We ran transition-state theory on RPBE with PBEsol's prefactor on an isolated Co adatom on Ti(0001) under 1.5% biaxial tensile strain (remark: not checked against measurements; the adatom is metastable, as it's lower once it enters or rearranges the surface; functionals disagree on its spin; the prefactor is assumed, and may be tenfold off) and found that its exchange frequency per pathway with a surface atom at 25 °C is 5.4e-08 s⁻¹, its exchange frequency per pathway with a surface atom at 100 °C is 0.00050 s⁻¹, its exchange frequency per pathway with a surface atom at 250 °C is 17 s⁻¹ and its exchange frequency per pathway with a surface atom at 400 °C is 5500 s⁻¹.
When a single Co adatom on Mo(110) with Sb in a quarter of its top layer is calculated with transition-state theory on RPBE with r2SCAN+rVV10's prefactor (remark: not checked against measurements; the adatom is metastable, as it's lower once it enters or rearranges the surface; functionals disagree on its spin; the added element's arrangement is assumed; the prefactor is assumed, and may be tenfold off), the exchange frequency per pathway with a surface atom at 25 °C is 1.7e+08 s⁻¹, the exchange frequency per pathway with a surface atom at 100 °C is 1.1e+09 s⁻¹, the exchange frequency per pathway with a surface atom at 250 °C is 9.9e+09 s⁻¹ and the exchange frequency per pathway with a surface atom at 400 °C is 3.3e+10 s⁻¹.
We ran transition-state theory on r2SCAN+rVV10 with PBEsol's prefactor on a single Co adatom on a pseudomorphic Co bilayer on the Rh(111) surface (remark: not checked against measurements; a lower route may have been missed; it's partly embedded in the top layer; the added element's arrangement is assumed; the prefactor is assumed, and may be tenfold off) and found that its exchange frequency per pathway with a surface atom at 25 °C is 1.7e+08 s⁻¹, its exchange frequency per pathway with a surface atom at 100 °C is 1.4e+09 s⁻¹, its exchange frequency per pathway with a surface atom at 250 °C is 1.6e+10 s⁻¹ and its exchange frequency per pathway with a surface atom at 400 °C is 6.2e+10 s⁻¹.
When a single Al adatom on Al(111) with Au in a quarter of its top layer is calculated with transition-state theory on RPBE with r2SCAN+rVV10's prefactor (remark: not checked against measurements; the added element's arrangement is assumed; the prefactor is assumed, and may be tenfold off), the exchange frequency per pathway with a surface atom at 25 °C is 2.9e+10 s⁻¹ and the exchange frequency per pathway with a surface atom at 100 °C is 8.2e+10 s⁻¹.